Computed values

Q: What does r2SCAN give for a single interstitial Co atom in a-Zr₂Al₂O₇ (q = +3, ensemble mean over amorphous models, lowest-energy site in each) (remark: this method missed its lab check; a learned potential made the glass)?
A: The shortest interatomic distance from Co is 1.85 Å.